Simulation summary

Q: What does r2SCAN+rVV10 give for P42/mnm CrO2(110) on Fm-3m Cu(110), fit 2?
A: The work of separation is 2.14 J m-2, the minimum distance across the interface d_min is 1.86 Å and the work function of CrO2 minus that of Cu is 1.51 eV.

Q: What does r2SCAN+rVV10 give for PrH2(111)/ScAlN2(010) [wurtzite (10-10)] (remark: this method failed a lab check: work of separation)?
A: The work of separation is 1.29 J m-2.

Task: estimate the r2SCAN+rVV10 result for P-3m1 Ta2C(01-11) on Fm-3m Au(110), fit 4.
Answer: work of separation 2.94 J m-2, minimum distance across the interface d_min 2.24 Å and work function of Ta2C minus that of Au -0.526 eV

Task: estimate the r2SCAN+rVV10 result for Re(0001)/Sr3GeO(100) (remark: this method failed a lab check: work of separation).
Answer: work of separation 1.61 J m-2

Q: What does r2SCAN+rVV10 give for ZnIn2Se4(100)/ZnSe(100), fit 2?
A: The work of separation is 1.59 J m-2, the minimum distance across the interface d_min is 2.38 Å and the interface dipole barrier is -0.598 eV.

Task: estimate the r2SCAN+rVV10 result for I4/mcm Pt3Ge(101) on Fd-3m ScNi2(111).
Answer: work of separation 4.30 J m-2, minimum distance across the interface d_min 2.35 Å and work function of Pt3Ge minus that of ScNi2 1.61 eV

Task: estimate the r2SCAN+rVV10 result for Ca3BiN(100)/MgO(100).
Answer: work of separation 0.616 J m-2, minimum distance across the interface d_min 2.12 Å and interface dipole barrier 0.280 eV

Q: What does r2SCAN+rVV10 give for NiSi2(111)/Hf2S(0001)?
A: The work of separation is 3.61 J m-2, the minimum distance across the interface d_min is 2.52 Å and the work function of NiSi2 minus that of Hf2S is 0.194 eV.